P6/mmm TiB2 (10-12)/Cmcm CaPtO3 (011) interface by r2SCAN+rVV10 → shortest film–substrate distance 1.43 Å, interface dipole -2.32 eV
LaOBr/PdSe2 van der Waals heterostructure by r2SCAN+rVV10 with HSE06 band edges (remark: this method failed a lab check: barrier for holes) → valence-band offset (PdSe2 minus LaOBr) 1.98 eV
P6_3/mmc Ti3Al (0001)/P-3m1 CaZn2As2 (0001) stack by r2SCAN+rVV10 with HSE06 band edges (remark: this method failed a lab check: a barrier's change between two metals on one substrate) → φ_Bn 0.726 eV, φ_Bp 0.487 eV
monolayer ZrSe2/Pt (111) by r2SCAN+rVV10 with HSE06 band edges (remark: the sheet didn't stay whole; this method failed a lab check: a barrier's change between two contacts, against spectra) → φ_Bn 0.506 eV, φ_Bp 0.536 eV
P-3m1 Nd2O2S (0001) grown on I-42d CuGaSe2 (101) by r2SCAN+rVV10 with HSE06 band edges (remark: 4f levels left out) → valence-band offset (Nd2O2S minus CuGaSe2) -1.18 eV, conduction-band offset (Nd2O2S minus CuGaSe2) 1.35 eV
R-3m CsICl2 (01-12)/P6_3mc ZnO (10-10) interface by r2SCAN+rVV10 → work per unit area to separate the interface into two free surfaces 0.525 J/m2, shortest film–substrate distance 2.38 Å, interface dipole -0.220 eV
Pnma GdAlO3 (100)/Fm-3m GeTe (110) interface by r2SCAN+rVV10 → work per unit area to separate the interface into two free surfaces 0.523 J/m2, shortest film–substrate distance 1.97 Å, interface dipole -0.921 eV
a-HfSiO4 with a W3Mn metal gate by r²SCAN (remark: a learned potential made the glass; this method failed a lab check: effective work function on HfO₂) → effective workfunction Φ_eff 4.25 eV
Im-3m Nb (100)/Fm-3m TbN (100) interface by r2SCAN+rVV10 (remark: this method failed a lab check: work of separation) → work per unit area to separate the interface into two free surfaces 2.13 J/m2
R-3 La4Ti3O12(10-14) on Cmc21 SrBi2Ta2O9(100) by r2SCAN+rVV10 → shortest film–substrate distance 2.09 Å, interface dipole -1.73 eV
Fm-3m YP (100)/P6_3/mmc InSe (0001) interface by r2SCAN+rVV10 (remark: this method failed a lab check: work of separation) → work per unit area to separate the interface into two free surfaces 0.345 J/m2
P6_3/mcm Zr5Ge3 (10-10)/P6/mmm LaCu2 (10-11) interface by r2SCAN+rVV10 → work per unit area to separate the interface into two free surfaces 2.67 J/m2, shortest film–substrate distance 2.41 Å, contact potential 0.369 eV
Fm-3m YH2 (110)/P-6m2 TaN (10-10) interface by r2SCAN+rVV10 → work per unit area to separate the interface into two free surfaces 1.91 J/m2, shortest film–substrate distance 2.35 Å, contact potential -3.72 eV
Pbca HfO2 (010)/P4_12_12 SiO2 (001) interface, coincidence cell 2 by r2SCAN+rVV10 → shortest film–substrate distance 1.64 Å, interface dipole -1.53 eV
SrFI/SnS van der Waals heterostructure by HSE06 with r2SCAN's spin-orbit shift → calculated bandgap of SnS 2.13 eV, calculated bandgap of SrFI 5.42 eV
GaP (100) with a Rh2Si overlayer by r²SCAN → energy per unit interface area 0.975 J/m2
Fm-3m Al (111)/I4/mcm Pt3Ge (101) interface by r2SCAN+rVV10 → work per unit area to separate the interface into two free surfaces 3.68 J/m2, shortest film–substrate distance 2.47 Å, contact potential -1.38 eV
Pnnm CaCl2 (100) grown on F-43m GaAs (110), coincidence cell 2 by r2SCAN+rVV10 with HSE06 band edges → valence-band offset (CaCl2 minus GaAs) -3.72 eV, conduction-band offset (CaCl2 minus GaAs) 2.02 eV
junction between InxGa1−xAs (x = 0.125) and Al0.75Ga0.25As0.375P0.625 grown on GaAs(001) by HSE06 + spin-orbit coupling → conduction-band offset (Al0.75Ga0.25As0.375P0.625 minus In0.125Ga0.875As) 0.110 eV, valence-band offset (In0.125Ga0.875As minus Al0.75Ga0.25As0.375P0.625) 0.673 eV, calculated bandgap of In0.125Ga0.875As 1.09 eV, calculated bandgap of Al0.75Ga0.25As0.375P0.625 1.87 eV
Fdd2 PdF4 (110) grown on P6_3/mmc MoS2 (0001), coincidence cell 2 by r2SCAN+rVV10 with HSE06 band edges → valence-band offset (PdF4 minus MoS2) -1.84 eV, conduction-band offset (PdF4 minus MoS2) -0.328 eV
TiTaC2 (R-3m) by r²SCAN → net magnetization 0.00 Bohr magnetons per atom
F-43m SiGe (110)/Fm-3m NaCl (110) interface, coincidence cell 2 by r2SCAN+rVV10 → work per unit area to separate the interface into two free surfaces 0.414 J/m2, shortest film–substrate distance 2.25 Å, interface dipole 1.48 eV
C2/m Y2Si2O7 (110) grown on Fm-3m CaF2 (111) by r2SCAN+rVV10 with HSE06 band edges → valence-band offset (Y2Si2O7 minus CaF2) 2.09 eV, conduction-band offset (Y2Si2O7 minus CaF2) -0.786 eV
Pca2_1 HfO2 (210) grown on Pmc2_1 AlGaN2 (100) [wurtzite (11-20)] by r2SCAN+rVV10 with HSE06 band edges → valence-band offset (HfO2 minus AlGaN2) -1.32 eV, conduction-band offset (HfO2 minus AlGaN2) 0.330 eV
Cmcm ZrSi2 (021)/P-4m2 AlGaAs2 (112) [zincblende (110)] interface by r2SCAN+rVV10 → shortest film–substrate distance 2.32 Å, interface dipole 0.472 eV
Im-3m Nb (111)/Fm-3m HfO2 (111) stack by r2SCAN+rVV10 with HSE06 band edges (remark: this method failed a lab check: a barrier's change between two metals on one substrate) → φ_Bn 1.32 eV, φ_Bp 4.11 eV
C2/c Nb2O5(100) on I-42d AgAlTe2(101) by r2SCAN+rVV10 → work per unit area to separate the interface into two free surfaces 0.595 J/m2, shortest film–substrate distance 1.73 Å, interface dipole -0.530 eV
CoNiSi4 (R-3m) by r²SCAN → calculated band-gap energy 0.00 eV
P42/nmc HgI2(001) on Fm-3m CsH(100) by r2SCAN+rVV10 with HSE06 band edges → valence-band offset (HgI2 minus CsH) -0.241 eV, conduction-band offset (HgI2 minus CsH) -1.69 eV
Cmcm TaB (010)/Fm-3m SrTe (100) stack by r2SCAN+rVV10 with HSE06 band edges (remark: this method failed a lab check: a barrier's change between two metals on one substrate) → φ_Bn 0.179 eV, φ_Bp 2.02 eV
ZnSe (001) with a Lu3Si5 overlayer by r2SCAN with HSE06 band edges (remark: this method failed a lab check: a barrier's change between two contacts on one III–V crystal; this method failed a lab check: a barrier's change between two nitrides or other such compounds on Si or Ge) → φ_Bn 0.961 eV, φ_Bp 1.33 eV
Y3NbO7 (C222_1) by r²SCAN → in-plane strain for the best simple epitaxial match to the silicon (001) substrate 3.7 %